Simulation summary

HLE16 gives monoclinic H₄CuO₂Br₂ (C2/m) (remark: not the ground state) a net magnetic moment μ of 0.11 μB/atom.

GGA-PBEsol gives CoPdNi4 (P3m1) (+2.4% uniaxial strain along [11-20]) a net magnetic moment μ of 0.76 μB/atom.

HSE predicts that HfNi2Ga (Fm-3m) (on the lattice of TiNi2Ga) (remark: doubtful: the cells may be in different spin or electronic states, so their differences needn't come from the stated change) has a net magnetic moment μ of 0.11 μB/atom.

revTPSS predicts that monoclinic VSeBr (P2₁/m) (at a pressure of 2 GPa) has a net magnetic moment μ of 0.67 μB/atom.

HSE gives tetragonal LuCoPO (P4/nmm) a net magnetic moment μ of 0.16 μB/atom.

r2SCAN+rVV10 gives orthorhombic V₂Fe (Fmmm) (remark: doubtful) a net magnetic moment μ of 0.28 μB/atom.

GGA-PBEsol gives HfCo2Au (P4/mmm) a net magnetic moment μ of 0.21 μB/atom.

r²SCAN predicts that tetragonal Co₅Al₂In (I4/mmm) has a net magnetic moment μ of 0.75 μB/atom.